Calculated properties

Na2Cr2VTe6 (C2/m) | HSE | calculated band gap 0.00 eV
orthorhombic Ba$_{2}$GaS$_{5}$Te (Cmc2$_{1}$, No. 36) | r2SCAN+rVV10 | volume 26.4 Å³ per atom